Calculated properties

Q: What does PBEsol give for Y4SiSe3 in I4/mmm, no. 139?
A: The mean atomic volume is 23 Å³ per atom.

Q: What does HSE06 give for In6PAsSb4 in P1, no. 1?
A: The calculated E_LUMO − E_HOMO is 0.131 eV.

Task: estimate the r²SCAN result for a neutral Mg monovacancy (site 1 of 2) in ordered Mg0.4Cd0.6S in R3m, no. 160 (30-atom cell, chemical potentials of the pure elements).
Answer: ΔEf 6.5 eV

Task: estimate the PBEsol+DMFT result for the (10-10) surface of ScTiIr in P-62m (3.8 Å film).
Answer: maximum long-time d-shell magnetic moment in the paramagnetic phase 0.447 μ_B, max. d-shell μ_inst 1.668 μ_B and quasiparticle mass enhancement factor m*/mb 1.264

Q: What does r²SCAN give for a neutral Co vacancy (site 1 of 3) in YCo3 in C2/m (36-atom cell, Y-rich) (remark: doubtful)?
A: The ΔEf is 1.7 eV.

Task: estimate the HSE06 result for neutral antisite Sc on the Y sublattice in YSc2Cu in Cmcm, no. 63 (32-site supercell).
Answer: density of electronic states g(E) within roughly 0.4 eV on either side of the Fermi level 0.684 states/eV per atom

Task: estimate the PET-OMAD-S (machine-learned potential) result for the (110) surface of Mg3HfAu4 in P4/mmm (6.9 Å film).
Answer: surface energy γ 1.0 J/m2

Task: estimate the EV93 result for VPd5Cu4(101) in P4/mmm, no. 123 (11.8 Å thick film) (remark: doubtful).
Answer: work function Φ 4.0 eV

Task: estimate the PET-OMat-S (machine-learned potential) result for Li substituting for Cu in Sc2Rh5CuB2 in P4/mbm (1 in 4).
Answer: substitutional energy -0.3 eV

Q: What does HSE06 give for Sr3AgIn(001) in Cmcm, no. 63 (5.6 Å thick film) (remark: doubtful: it includes the strain energy of another functional's geometry)?
A: The surface energy γ is 0.5 J/m2.

Task: estimate the GW (G0W0@r²SCAN) result for ordered MgS0.2Te0.6Se0.2 in Cm, no. 8.
Answer: calculated band gap 3.5 eV

Task: estimate the HSE06 result for HoFe3BC in P63/mmc, no. 194 (remark: doubtful: it includes the strain energy of another functional's geometry).
Answer: energy relative to the composition-weighted average of HoFe3B2 and HoFe3C2 in their P6/mmm forms -7.373 meV/atom

Task: estimate the r²SCAN+rVV10+SOC result for Ga substituting for Al (site 2 of 3) in FeAl6 in Cmcm (1 in 24).
Answer: density of electronic states g(E) within roughly 0.4 eV on either side of the Fermi level 0.312 states/eV per atom

Q: What does HSE06 give for a W-on-Zn substitution (site 1 of 2) in 4H-zinc monosulfide (1 out of 16)?
A: The substitutional energy is 4.9 eV.

Q: What does vdW-DF2 give for a Pd-on-In substitution (next to 1 Cl and 5 I) in ordered InCl0.25I0.75 in Cmmm, no. 65 (1 out of 16)?
A: The net magnetic moment of the simulation cell (spin only) is 1.004 μ_B and the maximum local spin moment is 0.526 μ_B.

Task: estimate the PBEsol result for Ge2Si in Cmc21, no. 36.
Answer: enthalpy of formation 0.0 eV atom⁻¹

Task: estimate the SCAN+rVV10 result for ordered Nb0.5Ta0.5W in Immm, no. 71.
Answer: mean atomic volume 16 Å³ per atom

Q: What does PET-OMat-S (machine-learned potential) give for a Zn-on-Al substitution (site 1 of 3) in ordered Ga0.25Al0.75Sb in Cc, no. 9 (1 out of 12)?
A: The substitutional energy is 0.3 eV.

Q: What does SevenNet-l3i5 (machine-learned potential) give for Ni6GeTe2 in I4mm, no. 107?
A: The mean atomic volume is 15 Å³ per atom.

Task: estimate the PBEsol+SOC result for a Zr-on-Zn substitution in zinc telluride (ZnTe) in F-43m, no. 216 (1 out of 16) (remark: doubtful: the moment doesn't fit the electron count, so bands are partly filled on this k-mesh).
Answer: net magnetic moment of the simulation cell (spin only) 1.746 μ_B, maximum local spin moment 0.957 μ_B and largest magnitude of the atomic orbital moment μL 0.051 μ_B

Q: What does PBEsol give for HfNb2Ga2(100) in P4/mbm, no. 127 (10.5 Å thick film)?
A: The density of electronic states g(E) within roughly 0.2 eV on either side of the Fermi level is 1.032 states/eV per atom.

Q: What does PBEsol give for a neutral Np monovacancy in NpCuPO in P4/nmm, no. 129 (32-site supercell)?
A: The density of electronic states g(E) within roughly 0.4 eV on either side of the Fermi level is 1.150 states/eV per atom, the spin polarisation in the vicinity of the Fermi level is 83.38 %, the net magnetic moment of the simulation cell (spin only) is 18.31 μ_B and the maximum local spin moment is 2.422 μ_B.

Q: What does PBEsol give for Au4In3Sb3 in P3m1, no. 156?
A: The density of electronic states g(E) within roughly 0.4 eV on either side of the Fermi level is 0.356 states/eV per atom.

Q: What does PBEsol give for Sc3RuRh2Ga3(10-10) in P-62m, no. 189 (18.9 Å thick film)?
A: The density of electronic states g(E) within roughly 0.2 eV on either side of the Fermi level is 0.634 states/eV per atom.